Formula & Symmetry & Functional & Density of states within about 0.2 eV of the Fermi energy [states/eV per atom] \\
\hline
Y$_{4}$MoAl$_{3}$ & I4/mmm & OFR2 & 0.680 \\